Simulation summary

[SOGGA] rhombohedral Sn4SSeTe2 (R3m), +3.6% biaxial strain in the (11-20) plane (remark: doubtful: the cells may differ in a second way, such as a distortion that only some of them made, so their differences needn't come from the stated change; without LO-TO splitting): highest Γ-point phonon frequency = 189 cm^-1
[DFT (PBEsol)] tetragonal ScPd2Ag (P4/mmm), on the lattice of ScPd2Cu: lowest zone-centre optic mode frequency (negative when imaginary) = 154.4 cm^-1, basal-plane resistivity due to electron-phonon scattering at 300 K = 10.22 μΩ-cm, ρ_ph(300 K) along c = 10.38 μΩ-cm, dimensionless electron–phonon coupling λ_el-ph = 0.055, electronic mean free path ℓ at 300 K = 60.09 nm
[DFT (PBEsol)] B19 MoIr (Pmma), -2% uniaxial strain along [001]: DOS near E_F (about ±0.2 eV) = 0.647 states/eV per atom, average Fermi velocity = 5.941 10⁵ m/s, uniaxial stress (+ tensile, − compressive) = -10.97 GPa
[DFT (PBEsol)] hexagonal Zr3Ti3Ge2Sb (P-62m): average volume per atom = 18.4 Å³ per atom
[rVV10] trigonal NbPtS3Se (P3m1): average volume per atom = 20.6 Å³ per atom
[MACE-MPA-0+D3(BJ) (machine-learned potential)] monoclinic Sb2SSeTe (P2_1/m), +3% biaxial strain in the (010) plane (remark: without LO-TO splitting): highest Γ-point phonon frequency = 231 cm^-1
[HSE06 hybrid DFT] trigonal BaTiWO6 (P312): formation enthalpy = -2.83 eV/atom
[DFT (PBEsol)] tetragonal Sr2Ir2AlSi (P4mm): bulk modulus K = 50 GPa
[r2SCAN meta-GGA] rhombohedral Ra2AsI (R-3m), -3% uniaxial strain along [11-20]: energy difference ΔE with respect to the unstrained lattice = 4.306 meV per atom, uniaxial stress (+ tensile, − compressive) = -0.992 GPa
[r2SCAN meta-GGA] hexagonal Ba3B2Ti3O12 (P-62m), -0.8% biaxial strain in the (0001) plane (remark: without LO-TO splitting): highest Γ-point phonon frequency = 1346 cm^-1
[AFQMC] trigonal SrBiAsO6 (P312): cohesion energy = 4.336 eV/atom
[MACE-MPA-0 (machine-learned potential)] hexagonal W2Mo3C5 (P-6m2): formation enthalpy = -0.11 eV/atom